When tantalum at the molybdenum position (Ta_{Mo}) in D019 MoIr3 (1 in 6) is calculated with DFT-LDA (remark: doubtful: it includes the strain energy of another functional's geometry), the energy of substitution is -1.29 eV.
When an Y3AuAl3Si2(10-10) slab (P-62m, #189) (6.0 Å film) is calculated with r2SCAN meta-GGA, the calculated band-gap energy is 0.00 eV.
When a neutral missing silver atom (V_{Ag}) (site 2 of 2) in Ag2MnAlS4 (I-4, #82) (32-atom cell) is calculated with MS-PBEl (remark: doubtful: the average over energy may be far from the value at the Fermi level itself, and can even change the other way), the DOS within ~0.4 eV of EF is 0.375 states/eV per atom.
When Hf2ZrCo2Si3 (Cmcm) is calculated with r²SCAN+SOC, the DOS within ~0.4 eV of EF is 0.680 states/eV per atom.